First-principles data

Compound, Symmetry, System, Functional, Remark, Result
surface reaction CCHCHCCC_ads → CCHCHCC_ads + C_ads over Ru(10-11), -, -, optB88-vdW//rev-vdW-DF2, not checked against measurements, "energy change of the surface reaction, each species adsorbed on its own -0.30 eV"
InGaZnO4 in the amorphous state, -, "O atom (bonded to 1 In, 1 Ga and 1 Zn; 2.79 Å from the defect) at an O vacancy holding two H (charge +2; as one H on metal and a hydroxyl; the missing O was bonded to 3 In and 1 Zn; nearest metals Zn at 1.7 Å, In at 2.2 Å, In at 2.3 Å, In at 2.5 Å and Zn at 3.0 Å)", HSE06 on r2SCAN geometries, such values missed their lab check; a learned potential made the glass, ¹⁷O QCC (C_Q) 3.98 MHz
Ir(CH2CCH2)* on Ir(111), -, -, RPBE//rev-vdW-DF2, the same calculation in rev-vdW-DF2 missed its lab check, formation energy referenced to solid Ir and gas-phase CH4 and H2 4.73 eV
"monoclinic (P21/c) Hf0.5Zr0.5O2 with La on 6.25% of the cation sites, Sc on 6.25% of the cation sites and compensating vacancies on 3.12% of the O sites", -, "stress-free, one quasi-random Hf14Zr14La2Sc2O62 cell", r2SCAN+rVV10, -, "one third of the trace of the static dielectric tensor at fixed strain 19.5; smallest principal value of ε_r^S (static) 17.0; intermediate principal low-frequency dielectric constant at constant strain, ionic plus electronic 19.8; greatest principal value of the static relative permittivity tensor at zero strain change 21.8"
"bis(1-dimethylamino-2-propoxo)nickel adsorbed on hydroxylated α-Al2O3(0001), with 15.3 bridging OH per nm²", -, "coverage 0.73 per nm², intact", r2SCAN+rVV10, -, "O-H(surf)···O hydrogen bond length (shortest, H···O) 2.27 angstrom; largest Ni-O bond length change upon adsorption 0.010 angstrom; largest Ni-N bond length change upon adsorption 0.010 angstrom"
otherwise H-covered Si(001)-2×1, -, "band of the symmetric Sn-H stretch of SnH3 bonded to Ge (one mode per cell) at the reacting site after the step SnH4(g) → SnH3* + H* (at the two atoms of one dimer (bare Ge and bare Ge)), 2.4 nm² cell", rev-vdW-DF2, the product may have lower forms, bond length averaged over the stretching bonds 1.726 angstrom
gas-phase SiH2FI fragmenting into SiH2F and atomic iodine, -, -, B2GP-PLYP-D3(BJ)//ωB97X-D3(BJ), not checked against measurements, dissociation energy at 0 K 3.25 eV
the reaction MoOI3* → MoOI2* + I* on Mo(110), -, -, r2SCAN+rVV10//rev-vdW-DF2, this method puts whole depositions too far uphill, "energy change of the surface reaction, each species adsorbed on its own -0.24 eV"
amorphous SiO2 with 4.1 F per nm², -, "etch step (*O)2SiF2 + HF(g) → (*O)SiF3 + *OH (HF breaking the Si-O back bond), at the Si that starts bonded to F at 1.56, F at 1.58, O at 1.60 and O at 1.61 Å, whose 1.61 Å bond breaks, 1.45 nm² cell", r2SCAN+rVV10, "one patch of a glass that a learned potential made; one site of one small amorphous model; the surface is metastable, as it has a lower form", "ZPE correction to the activation energy from the adsorbed state -0.06 eV; zero-point energy correction to the TS energy with respect to the isolated reactants 0.01 eV; ΔE_ZPE of adsorption into the pre-reaction state 0.07 eV; ΔZPE of reaction, from isolated reactants to product 0.09 eV"
180° domain wall on the (11-20) plane in wurtzite Al0.417In0.583N, -, "the armchair inversion boundary, one random arrangement of 240 sites", r2SCAN on r2SCAN+rVV10 geometries, not checked against measurements, wall energy 285 mJ/m²; average domain wall migration barrier per unit area for a one-step advance of a flat wall 286 mJ/m²
peroxide defect formed by hole self-trapping (charge state +2) in amorphous In-Ga-Zn-O (In:Ga:Zn = 1:1:4), -, "mean over sites at the top of the valence band, Fermi level at the conduction band minimum, against the perfect film", HISS, "a learned potential made the glass; not checked against measurements, and a related check on crystals missed", "E_form, charge state +2 4.30 eV"
amorphous Ga-Zn oxide (Ga:Zn = 1:5), -, "O atom (bonded to 1 Ga and 3 Zn; 3.82 Å from the defect) at interstitial H (charge +1; as a hydroxyl; nearest metals Zn at 2.3 Å, Zn at 2.4 Å, Zn at 2.5 Å, Zn at 2.7 Å and Zn at 3.0 Å)", r²SCAN, "not checked against measurements; a learned potential made the glass; without the cell's charged background, about 0.2 eV higher per unit of positive charge; with the core hole its sign may differ", initial-state O 1s core-level binding energy shift relative to the O average in the defect-free film 0.53 eV; defect-induced initial-state shift in the O 1s binding energy of the same atom 0.15 eV
beta-Si3N4, "P63/m, #176", "nearest-neighbor P_Si–P_Si pair, in its lowest form at each charge", HSE06, not checked against measurements, "defect relaxation volume for q = 0 -1.5 Å^3; dE_f/dε for biaxial strain in the (001) plane, tension positive, q = 0 -88 meV/%; dE_f/dε for uniaxial stress ∥ [100] (ε > 0 in tension, q = 0, min. over orientations) -52 meV/%; strain derivative of the defect formation energy for uniaxial stress along [100] (tensile strain positive), charge state 0, maximum over defect orientations 13 meV/%"
"H-covered In0.5Ga0.5P(001), 2×2 reconstructed", -, "reaction InCH3(g) + H* → InH(CH3)* (insertion in a surface bond) at a surface P atom, one H on each dimer, 1.28 nm² cell", r2SCAN+rVV10, not checked against measurements; one random arrangement of the alloy, "adsorption energy before reaction, E(adsorbed) − E(separated) -0.89 eV; energy of the product relative to the separated reactants -1.31 eV"
the gas-phase reaction AlCl2 → AlCl + Cl, -, -, a collision-limit estimate on PBE0-D3(BJ), not checked against measurements, log10 of the upper limit to the high-pressure-limit rate constant (s⁻¹) at 200 °C -18.3; log10 of the upper limit to the high-pressure-limit rate constant (s⁻¹) at 300 °C -12.4; log10 of the upper limit to the high-pressure-limit rate constant (s⁻¹) at 400 °C -8.3
amorphous HfO2 on amorphous In3GaZn2O8, -, O atom (bonded to 1 In at 2.05 Å and 2 Hf at 2.06 to 2.16 Å; 0.3 Å into the amorphous In3GaZn2O8 from the interface) in a stack, HSE06 ΔSCF, atoms' shifts narrowly missed their lab check; one small model of the interface, O 1s chemical shift from the average binding energy in the bulk-like region of the amorphous In3GaZn2O8 -0.54 eV
an extra Zn atom in amorphous Ta36Si14N50, -, "relaxed from the largest voids, mean over sites", r²SCAN, this method missed its lab check; a learned potential made the glass; other atoms move most in some hops; the glass settled further at some sites; a lower path may be missing; single hops understate the barrier to diffusion, lowest single-hop migration barrier 1.47 eV; E_sol at the TS of the minimum-barrier hop (vs. bulk Zn) 2.27 eV
bare TiN(100), -, "(1-ethyl-1,4-cyclohexadiene)(ethylbenzene)ruthenium adsorbed on a full inhibitor layer of pyridine (bound by pyridine → C5H4N* + ½ H2; 4.5 per nm²), less one molecule per cell,, 1.78 nm² cell", transition-state theory on optB88-vdW//r2SCAN+rVV10, not checked against measurements; its electronic state is in doubt; with estimated vibrations, "150 °C rate constant for desorption as the intact molecule, as log10(k/s⁻¹) 10.9; 250 °C rate constant for desorption as the intact molecule, as log10(k/s⁻¹) 12.5"
4H-SiC, "P63mc, #186", "S_Si defect, on the quasi-cubic site of Si, net spin 0 μB at charge +2 and 1 μB at charge +1", HISS + one-dimensional multiphonon theory with HSE06 coupling, "the same atoms are lower as another defect; such values missed their lab check badly, and real capture can be far faster", "direct multiphonon hole capture cross-section at 300 K, charge state +1 1.9e-20 cm²"
the gas-phase dissociative ionization e⁻ + SiF3(NiPr2) → SiF3 + NiPr2⁺ (rearranged) + 2 e⁻, -, -, PBE0-D3(BJ)//ωB97X-D3(BJ), not checked against measurements, "E_th (thermochemical, 0 K) 9.46 eV"
"Pca2₁ ZrO2 with 3.12% Co on cation sites, compensated by vacancies on 1.56% of O sites", -, "stress-free, one quasi-random Zr31CoO63 cell", PBEsol, not checked against measurements, "isotropic aggregate bulk modulus, (K_V + K_R)/2 196 GPa; shear modulus (Voigt–Reuss–Hill average) 95 GPa"
dissociation of adsorbed RhCl(PF3)2 into adsorbed Rh(PF3)2 and Cl on NH-precovered Rh(111) (3.8 NH per nm²), -, 1.57 nm² cell, harmonic transition-state theory on optB88-vdW//rev-vdW-DF2, "the same calculation in rev-vdW-DF2 missed its lab check on clean surfaces' barriers; may be too fast, as any rise to the separated fragments isn't counted", "base-10 logarithm of the reaction probability per incident gas molecule at 300 °C, if not blocked by the layer 0.0"
"aminated monoclinic HfO2(001), with 3.8 bridging NH2 and 3.8 bridging OH per nm²", -, "etch step *Hf + *NH2 + HCl(g) + H2O(g) → *Hf-Cl + H2O(g) + NH3(g) (HCl turning NH2 into NH3, with H2O as the proton's relay), 1.06 nm² cell", rev-vdW-DF2//r2SCAN+rVV10, "not checked against measurements; a better way to the gas may need less; the surface is metastable, as it has a lower form", desorption energy of the two gaseous products together 1.40 eV
"SiBCN glass (H atomic fraction 8%, model stoichiometry Si28B24N54C8H10)", -, "reaction B-C + HF → B-F + H-C of one molecule with one B-C bond, lowest found in a search over such bonds", r2SCAN+rVV10, this method missed its lab check on reaction energies; the glass is a bond-switching model; this glass's gap and easiest reactions may be those of defects, E(product) − E(empty glass) − E(free molecule) -2.40 eV
layered hexagonal (held flat) AlN with Gd on 33.3% of the cation sites, -, "clamped to the wurtzite phase's (0001) plane at -1% biaxial strain, one quasi-random Al32Gd16N48 cell", HSE06 on r2SCAN+rVV10 geometries, not checked against measurements, ΔE relative to the wurtzite film 416.3 meV per formula unit
amorphous oxide of In and Zn in the atomic ratio 1:3, -, "In atom (bonded to 5 O and 1 H; to 5 O without the defect; 2.20 Å from the defect) at interstitial H (charge -1; as H on metal; nearest metals Zn at 1.6 Å, Zn at 1.8 Å, In at 2.2 Å, Zn at 2.6 Å and Zn at 3.4 Å)", LAK on r2SCAN geometries, "such values missed their lab check, which had only other elements; a learned potential made the glass; usually not the lowest form at this charge; includes a lasting rearrangement of the glass; the sign means little, as η is near 1", ¹¹⁵In nuclear quadrupole coupling constant (C_Q) 159 MHz
AlH2F(a) → AlHF(a) + H(a) on IrAl(110)-Al/Ir, -, -, rev-vdW-DF2, this method puts whole depositions too far uphill; a bond is so stretched that an adsorbate may be little more than its pieces, "energy change of the surface reaction, each species adsorbed on its own -0.25 eV"
one CO molecule interacting with a free-standing graphene sheet with a naphthalene-shaped ten-atom vacancy whose 8 edge atoms are each bonded to one H atom, -, -, RPBE-D3(0) on r2SCAN+rVV10 geometries, "r2SCAN+rVV10 missed its lab check on the few such cases measured; partly strain, at r2SCAN+rVV10's lattice constant", E_a for membrane permeation (from the physisorbed state) 0.12 eV
gas-phase reaction Ta(iBu)Cl4 → TaCl4 + iBu, -, -, a collision-limit estimate on ωB97M(2)//PBE0-D3(BJ), not checked against measurements, log10 of the upper limit to the high-pressure-limit rate constant (s⁻¹) at 200 °C -4.9; log10 of the upper limit to the high-pressure-limit rate constant (s⁻¹) at 300 °C -0.5; log10 of the upper limit to the high-pressure-limit rate constant (s⁻¹) at 400 °C 2.5
reaction NHNH* → 2 NH* on N-terminated ε-TaN(10-11), -, -, harmonic transition-state theory on RPBE//rev-vdW-DF2, -, "200 °C forward rate constant, log10(k/s⁻¹) 4.5; 300 °C forward rate constant, log10(k/s⁻¹) 6.1; 400 °C forward rate constant, log10(k/s⁻¹) 7.3; log10 of the reverse reaction rate per site in s⁻¹ at unit coverages and 300 °C -13.4; log10 of the reactive uptake coefficient per gas-surface collision at T = 300 °C 0.0"
zincite (ZnO), -, "Pd_Zn defect, net spin 2 μB at charge 0 and 1 μB at charge -1", HSE06, such energies were too low in their lab check, "vertical defect-to-conduction-band transition energy, initial charge -1 1.22 eV; classical (Franck-Condon) emission energy for radiative hole capture at charge -1 1.32 eV"
an isolated pair of neutral Sr and Hg atoms, -, "lowest electronic state found, the interaction energy over the bare nuclei's repulsion", scalar-relativistic r2SCAN, not checked against measurements, screening function at an interatomic distance of 0.8 Å 0.0125; screening function at an interatomic distance of 0.9 Å 0.00865; screening function at an interatomic distance of 1 Å 0.00603; screening function at an interatomic distance of 1.1 Å 0.00427; screening function at an interatomic distance of 1.2 Å 0.00306; screening function at an interatomic distance of 1.3 Å 0.00222